DFT results

According to r²SCAN+rVV10, HCl on clean β-Si$_{3}$N$_{4}$(10-10) (not dissociated, surface concentration 0.76E14 cm-2) (remark: not checked against measurements; at best metastable, as a reacted form is lower in r2SCAN+rVV10) has an adsorption energy (negative if bound) of -0.66 eV.

According to vdW-DF2, SiH2(NMe2)2 adsorbed on Ru(0001), with a full layer of H in fcc hollows (not dissociated, surface concentration 0.99E14 cm-2) (remark: not checked against measurements) has an adsorption energy (negative if bound) of -0.51 eV.

According to rev-vdW-DF2, CH$_{3}$C(CH$_{3}$)O on the silicon-terminated (021) surface of C49-phase TiSi$_{2}$ (lattice parameters a < c < b) (remark: this method missed its lab check; the surface itself rearranges) has an adsorption energy (negative if bound) of -1.50 eV and a formation energy (against CH4(g), H2O(g) and H2(g)) of 1.36 eV.

According to HSE06-D3//r²SCAN+rVV10, MeCHO adsorbed on Si0.5Ge0.5(100)-(2×1), with one H on each dimer atom (not dissociated, surface concentration 0.82E14 cm-2) (remark: not checked against measurements; one random arrangement of the alloy; at best metastable, as a reacted form is lower in r2SCAN+rVV10) has an adsorption energy (negative if bound) of -0.32 eV.

According to r²SCAN+rVV10//rev-vdW-DF2, Al(MeCp)I2 adsorbed on Al/Sc-terminated Al3Sc(111) (remark: the same calculation in rev-vdW-DF2 missed its lab check) has an adsorption energy (negative if bound) of -2.40 eV and a formation energy (against Al(s), CH4(g), HI(g) and H2(g)) of 2.57 eV.

At the RPA@PBEsol//r²SCAN+rVV10 level, HF adsorbed on hydroxylated hexagonal La$_{2}$O$_{3}$(0001) with 10.0 OH per nm² (not dissociated, surface concentration 0.83E14 cm-2) (remark: not checked against measurements; one of several forms of this termination; the surface is metastable, as it has a lower form; at best metastable, as a reacted form is lower in r2SCAN+rVV10) shows an adsorption energy (negative if bound) of -0.85 eV.

According to rev-vdW-DF2//r²SCAN+rVV10, Nb(OEt)5 adsorbed on hydroxylated α-Al2O3(0001), with 15.3 bridging OH per nm² (not dissociated, surface concentration 0.73E14 cm-2) (remark: not checked against measurements; counts from the monomer, though the vapour can be largely dimers) has an adsorption energy (negative if bound) of -1.74 eV.

According to RPBE//rev-vdW-DF2, Al(iPr-amd)(CH3)2 adsorbed on Al-terminated θ-CuAl2(001) (iPr-amd: N,N'-diisopropylacetamidinate) (remark: the same calculation in rev-vdW-DF2 missed its lab check) has an adsorption energy (negative if bound) of 1.30 eV and a formation energy (against Al(s), CH4(g), NH3(g) and H2(g)) of 9.90 eV.

According to RPA+rSE@PBEsol//r²SCAN+rVV10, HCl/a-InGaZnO$_{4}$ with 6.9 surface OH groups per nm² (not dissociated, surface concentration 0.86E14 cm-2) (remark: not checked against measurements; one small patch, and a learned potential made the glass; the surface is metastable, as it has a lower form; at best metastable, as a reacted form is lower in r2SCAN+rVV10) has an adsorption energy (negative if bound) of -0.27 eV.

According to HSE06-D3//r²SCAN+rVV10, HfCp2Cl2 adsorbed on hydroxylated monoclinic ZrO2(-111), with 4.5 bridging OH per nm² (not dissociated, surface concentration 0.75E14 cm-2) (remark: not checked against measurements; partly dissociated, with a bond stretched by over 18%; at best metastable, as a reacted form is lower in r2SCAN+rVV10; a bond of the surface opens) has an adsorption energy (negative if bound) of -1.85 eV.

According to rev-vdW-DF2, NO adsorbed on TiN(111), with a full layer of NH in the places of the next N (coverage 1.08 per nm², intact) (remark: not checked against measurements; an idealized termination; a bond of the surface opens) has an adsorption energy (negative if bound) of -0.13 eV.

According to RPBE-D3//r²SCAN+rVV10, GaMe3 adsorbed on fluorinated monoclinic HfO2(-111), with 18.3 F per nm² (not dissociated, surface concentration 0.76E14 cm-2) (remark: not checked against measurements; the surface is metastable, as it has a lower form) has an adsorption energy (negative if bound) of -0.44 eV.

According to RPBE, CO(ads) on clean Rh(111) (not dissociated, surface concentration 1.01E14 cm-2) (remark: the same calculation in r2SCAN+rVV10 missed its lab check) has an adsorption energy (negative if bound) of -1.60 eV.

At the RPBE-D3//r²SCAN+rVV10 level, adsorbed TaCl$_{5}$ on Si(111):H with every surface Si site bearing one H (not dissociated, surface concentration 0.87E14 cm-2) (remark: not checked against measurements) shows an adsorption energy (negative if bound) of -0.42 eV.

At the HSE06-D3//r²SCAN+rVV10 level, SiCl3 adsorbed on α-cristobalite SiO2(101) with 4.9 single silanols per nm² (coverage 0.61 per nm², intact) (remark: the same calculation in r2SCAN+rVV10 missed its lab check) shows an adsorption energy (negative if bound) of -0.60 eV.

According to rev-vdW-DF2, the adsorbate cyclo[CH$_{2}$CH$_{2}$CH$_{2}$CHCH] on a NiAl(110) slab with Al and Ni both in the terminating layer (remark: this method missed its lab check) has an adsorption energy (negative if bound) of -0.52 eV and a formation energy (against CH4(g) and H2(g)) of 4.29 eV.

According to rev-vdW-DF2//r²SCAN+rVV10, adsorbed TaCl$_{5}$ on an isolated S-deficient MoS$_{2}$ monolayer, one out of every 16 upper-face S atoms being absent (not dissociated, surface concentration 0.72E14 cm-2) (remark: not checked against measurements) has an adsorption energy (negative if bound) of -0.54 eV.

At the ωB97M-V//r²SCAN+rVV10 level, Al(CH3)3 on Ge(111) with every top-layer Ge atom capped by one H (not dissociated, surface concentration 0.80E14 cm-2) (remark: not checked against measurements; counts from the monomer, though the vapour can be largely dimers) shows an adsorption energy (negative if bound) of -0.46 eV.

According to RPBE//rev-vdW-DF2, SiBr$_{4}$/TaSi$_{2}$(10-12) (Si-terminated) (remark: the same calculation in rev-vdW-DF2 missed its lab check) has an adsorption energy (negative if bound) of 0.27 eV and a formation energy (against HBr(g), SiH4(g) and H2(g)) of -2.36 eV.

According to r²SCAN+rVV10, Hf(NEt2)4 adsorbed on bare W(110) (coverage 0.67 per nm², intact) (remark: this method missed its lab check) has an adsorption energy (negative if bound) of -3.18 eV.

At the r²SCAN+rVV10//rev-vdW-DF2 level, SiH$_{2}$I$_{2}$ adsorbed at the Ru/Si-terminated (110) face of CsCl-type RuSi (remark: the same calculation in rev-vdW-DF2 missed its lab check) shows an adsorption energy (negative if bound) of -2.08 eV and a formation energy (against HI(g), SiH4(g) and H2(g)) of -3.49 eV.

According to RPBE-D3//r²SCAN+rVV10, SiH3(NMe2) adsorbed on bare rutile SnO2(110) (coverage 0.78 per nm², intact) (remark: not checked against measurements; depends on the slab's thickness; at best metastable, as a reacted form is lower in r2SCAN+rVV10) has an adsorption energy (negative if bound) of -1.36 eV.

According to optB88-vdW//rev-vdW-DF2, adsorbed SiH$_{3}$N(CH$_{3}$)$_{2}$ on the Si-terminated (011) facet of IrSi (axes chosen so that b < a < c) (remark: the same calculation in rev-vdW-DF2 missed its lab check; a pose with a barely broken bond is lower; some starts fell apart, so it may be short-lived) has an adsorption energy (negative if bound) of -1.49 eV and a formation energy (against CH4(g), NH3(g), SiH4(g) and H2(g)) of 0.09 eV.

According to ωB97M-V//r²SCAN+rVV10, AlEt3 adsorbed on bare InP(110) (not dissociated, surface concentration 0.68E14 cm-2) (remark: the same calculation in r2SCAN+rVV10 missed its lab check; counts from the monomer, though the vapour can be largely dimers) has an adsorption energy (negative if bound) of -1.71 eV.

According to RPBE//rev-vdW-DF2, Si$_{2}$H$_{6}$ on δ-Ni$_{2}$Si(100), Ni-terminated, in the b < a < c axis setting (remark: the same calculation in rev-vdW-DF2 missed its lab check) has an adsorption energy (negative if bound) of -2.06 eV and a formation energy (against SiH4(g) and H2(g)) of -1.94 eV.

According to optB88-vdW//rev-vdW-DF2, SiH3N(CH3)2 adsorbed on Si-terminated HfSi(210) (axes b < c < a) (remark: the same calculation in rev-vdW-DF2 missed its lab check) has an adsorption energy (negative if bound) of -1.76 eV and a formation energy (against CH4(g), NH3(g), SiH4(g) and H2(g)) of -0.19 eV.

According to RPBE, OH adsorbed on bare Cu(100) (coverage 0.99 per nm², intact) (remark: the same calculation in r2SCAN+rVV10 missed its lab check) has an adsorption energy (negative if bound) of -2.75 eV.

According to r²SCAN+rVV10//rev-vdW-DF2, SiCl$_{3}$CH$_{3}$ adsorbed on the Ni/Si-terminated NiSi(111) surface (remark: the same calculation in rev-vdW-DF2 missed its lab check) has an adsorption energy (negative if bound) of -0.47 eV and a formation energy (against CH4(g), SiH4(g), HCl(g) and H2(g)) of -2.96 eV.

According to r²SCAN+rVV10, TiCl$_{4}$ on GaN(10-10) where each outermost Ga holds one NH$_{2}$ and each outermost N holds one H (not dissociated, surface concentration 1.01E14 cm-2) (remark: not checked against measurements) has an adsorption energy (negative if bound) of -1.90 eV.

According to rev-vdW-DF2, MoCl4 adsorbed on Mo(110) precovered with 3.6 C2H5 per nm² (1.12 nm² cell) (remark: this method missed its lab check on clean surfaces; it may split as it lands) has an adsorption energy (negative if bound) of -4.67 eV.

According to HSE06-D3//r²SCAN+rVV10, adsorbed OH on a bare α-MoO$_{3}$ (010) surface (not dissociated, surface concentration 0.77E14 cm-2) (remark: not checked against measurements) has an adsorption energy (negative if bound) of -0.17 eV.

At the optB88-vdW//rev-vdW-DF2 level, RuF4 adsorbed on Al-terminated RuAl(100) (remark: the same calculation in rev-vdW-DF2 missed its lab check) shows an adsorption energy (negative if bound) of -8.62 eV and a formation energy (against Ru(s), HF(g) and H2(g)) of -4.90 eV.